First-principles data

an isolated pair of neutral H and La atoms (lowest electronic state found) was studied in scalar-relativistic r2SCAN, where its HOMO eigenvalue at an interatomic distance of 0.25 Å equals -3.35 eV, its HOMO eigenvalue at an interatomic distance of 0.3 Å equals -3.35 eV, its HOMO eigenvalue at an interatomic distance of 0.35 Å equals -3.34 eV, its HOMO eigenvalue at an interatomic distance of 0.4 Å equals -3.32 eV, its HOMO eigenvalue at an interatomic distance of 0.45 Å equals -3.29 eV and its HOMO eigenvalue at an interatomic distance of 0.5 Å equals -3.20 eV. a free pair of neutral aluminum and strontium atoms (lowest electronic state found) was studied in scalar-relativistic r2SCAN, where its HOMO eigenvalue at an interatomic distance of 1.8 Å equals -2.50 eV, its HOMO eigenvalue at an interatomic distance of 2 Å equals -3.20 eV, its HOMO eigenvalue at an interatomic distance of 2.2 Å equals -3.32 eV, its HOMO eigenvalue at an interatomic distance of 2.4 Å equals -3.49 eV, its HOMO eigenvalue at an interatomic distance of 2.6 Å equals -3.42 eV and its HOMO eigenvalue at an interatomic distance of 2.8 Å equals -3.23 eV. Within scalar-relativistic r2SCAN, a free pair of neutral niobium and silver atoms (lowest electronic state found) is found to have a HOMO eigenvalue at an interatomic distance of 0.7 Å of -4.05 eV, a HOMO eigenvalue at an interatomic distance of 0.8 Å of -3.51 eV, a HOMO eigenvalue at an interatomic distance of 0.9 Å of -3.81 eV, a HOMO eigenvalue at an interatomic distance of 1 Å of -4.18 eV, a HOMO eigenvalue at an interatomic distance of 1.1 Å of -4.11 eV and a HOMO eigenvalue at an interatomic distance of 1.2 Å of -3.99 eV. Within scalar-relativistic r2SCAN, a free pair of neutral germanium and xenon atoms (lowest electronic state found) is found to have a HOMO eigenvalue at an interatomic distance of 0.3 Å of -2.11 eV, a HOMO eigenvalue at an interatomic distance of 0.35 Å of -2.19 eV, a HOMO eigenvalue at an interatomic distance of 0.4 Å of -1.54 eV, a HOMO eigenvalue at an interatomic distance of 0.45 Å of -2.63 eV, a HOMO eigenvalue at an interatomic distance of 0.5 Å of -3.28 eV and a HOMO eigenvalue at an interatomic distance of 0.6 Å of -3.14 eV.